At the DFT-PBEsol level, Co-site Au in D019 WCo3 (on 1 of 18 sublattice sites) shows a substitution energy of 1.47 eV.

At the HSEsol+SOC level, a (110)-oriented surface of Ti2MoAl (space group P4/mmm, tetragonal) (13.7 Å thick film) shows a density of states within about 0.2 eV of the Fermi level of 0.651 states/eV per atom.

According to DFT (LDA), a (100)-oriented surface of Sr2Ca2Bi2S (space group I4/mmm, tetragonal) (12.9 Å thick film) (remark: doubtful: it includes the strain energy of another functional's geometry) has a surface energy of 0.67 J/m².

According to optPBE-vdW, Y2PdCuAl4 (space group Amm2, orthorhombic) has a density of states within about 0.4 eV of the Fermi level of 0.363 states/eV per atom.

According to DFT-PBEsol, Sc4Ir2CuAgAl8 (space group Cm, monoclinic) has a density of states within about 0.4 eV of the Fermi level of 0.452 states/eV per atom and an energy of mixing from Sc2IrCuAl4 and Sc2IrAgAl4 in the Amm2 structure of -2.137 meV/atom.

At the DFT (r2SCAN) level, Ti4Ta2C5 (space group C2/m, monoclinic) shows a lattice constant a of 5.379 Å, a lattice constant b of 9.326 Å, a lattice constant c of 5.348 Å, a density of 8.062 g/cm³, a mean distance to the nearest neighbour of 2.089 Å and a β of the conventional cell of 109.6 °.

At the DFT (r2SCAN) level, the (001) surface of PtCuAl4 (space group C2/m) (14.1 Å film) shows a work function of 4.52 eV.

According to DFT (r2SCAN), a sheet of MnC2O6 (space group R-3) (1 layer) has an electron affinity of 5.72 eV.

At the HSEsol+SOC level, a 2D sheet of SnAs (space group R3m, rhombohedral) (2-layer) shows a calculated smallest direct gap of 1.096 eV.

At the HSE03 level, a (001)-oriented surface of Pd3AsSe (space group C2/m, monoclinic) (12.8 Å thick film) (remark: doubtful: it includes the strain energy of another functional's geometry) shows a surface energy of 0.45 J/m².

According to hybrid DFT (HSE06), a (110)-oriented surface of VMo (space group Fd-3m, cubic) (8.6 Å thick film) (remark: doubtful: it includes the strain energy of another functional's geometry) has a surface energy of 3.02 J/m².

At the DFT-PBEsol level, the (111) surface of UN2 (space group Fm-3m) (12.1 Å film) shows a surface energy of 1.21 J/m².

At the DFT (r2SCAN) level, a neutral missing Te atom in a sheet of Zr2Se3Te (36-atom cell, μi = μi(pure element)) shows a formation energy of 2.19 eV.

At the OFR2 level, the (001) surface of RhPt (space group P4/nmm) (7.7 Å film) shows a work function of 5.45 eV.

According to r2SCAN-L, a neutral Zn antisite on the Cd site (site 3 of 5) in Cd5Zn2S6Se (space group R3m, rhombohedral) (supercell of 42 atoms) has a calculated widest gap near the Fermi level of 1.332 eV and a calculated gap between filled and empty levels of 1.332 eV.

At the DFT-PBEsol level, KRhSe2 (space group P-3m1, trigonal) (remark: without LO-TO splitting) shows a highest zone-center phonon of 239 cm⁻¹.

According to DFT (r2SCAN), Li-site Ni (site 2 of 2) in wurtz-kesterite Li2CoSnS4 (on 1 of 8 sublattice sites) has a calculated widest gap near the Fermi level of 0.563 eV and a calculated gap between filled and empty levels of 0.563 eV. In experiments on undoped Li2CoSnS4 (monoclinic, Pc), the band gap is 2.42 eV.

According to optPBE-vdW, a (100) film of Rh5Ge3 (about 14 Å thick, with Pd for the outermost Rh) has a work function of 4.64 eV.

At the hybrid DFT (HSE06) level, a (010)-oriented surface of K2PbSeTe (space group P2_1/m, monoclinic) (6.8 Å thick film) shows an electron affinity of 1.79 eV.

At the hybrid DFT (HSE06) level, a (100)-oriented surface of MgAgZn2 (space group I-4m2, tetragonal) (6.1 Å thick film) (remark: doubtful: the cell's symmetry or starting geometry may have kept it from a lower structure) shows a work function of 3.96 eV.

According to DFT (r2SCAN), a (110) surface slab of HfAu2Zn (≈9 Å thick, Hf → Mn substitution at the outermost Hf sites) has a magnetic moment of 0.60 μB per atom.

According to hybrid DFT (HSE06), Hf substituting for Nb (site 2 of 7) in Ti3Nb13 (space group Amm2) (3.85% Hf) has a density of states within about 0.4 eV of the Fermi level of 1.025 states/eV per atom.

At the r2SCAN-L level, Mo2WVSe5Te3 (space group Pm, monoclinic) (remark: doubtful: it includes the strain energy of another functional's geometry) shows an energy of mixing from Mo3VSe5Te3 and W3VSe5Te3 in the Pm structure of -3.628 meV/atom.

According to DFT-PBEsol, Sr2Ir3AgSn4 (space group P-4m2, tetragonal) has a density of states within about 0.4 eV of the Fermi level of 0.604 states/eV per atom.

According to DFT (LDA), a (0001)-oriented surface of Mg3V2O8 (space group R-3m, rhombohedral) (4.6 Å thick film) has a calculated band gap of 0.60 eV. As measured, bulk Mg3V2O8 (Cmce) has an optical gap of 3.85 eV (fundamental absorption boundary, optical absorption).

At the DFT-PBEsol level, AgZn2GaS2Se2 (space group Cm, monoclinic) shows a density of 5.058 g/cm³, a mean distance to the nearest neighbour of 2.350 Å, a lattice constant a of 14.43 Å, a lattice constant b of 3.918 Å, a lattice constant c of 6.890 Å and a β of the conventional cell of 116.6 °.

According to DFT-PBEsol, the (100) surface of BaMnRhP2 (space group I-4m2) (3.9 Å film) has a mean distance to the nearest neighbour of 2.435 Å, a distance between the film's outermost nuclei of 4.590 Å and a shortest distance between two atoms of 2.228 Å.

At the optB88-vdW level, a (11-20)-oriented surface of ScAlN2 (space group P3m1, trigonal) (5.0 Å thick film) shows an ionization energy of 4.28 eV.

According to DD-RSH-CAM, a neutral C antisite on the Ge site (next to 2 Ge and 2 Si) in Ge3Si2C3 (space group Fmm2, orthorhombic) (supercell of 40 atoms) has a calculated widest gap near the Fermi level of 1.049 eV and a calculated gap between filled and empty levels of 1.049 eV.

At the DFT (r2SCAN) level, a (110)-oriented surface of Mn3Ni2 (space group P4/mmm, tetragonal) (7.8 Å thick film) shows a density of states within about 0.2 eV of the Fermi level of 0.605 states/eV per atom and a largest spin moment on one atom of 4.312 μB.

At the hybrid DFT (HSE06) level, a (10-10)-oriented surface of In2Ga4As3Sb3 (space group P31m, trigonal) (6.4 Å thick film) shows an ionization energy of 5.36 eV.

According to r2SCAN+SOC, W-site Hf in Ta2W2Mo (space group R-3m, rhombohedral) (on 1 of 14 sublattice sites) (remark: doubtful: it includes the strain energy of another functional's geometry) has a substitution energy of 0.67 eV.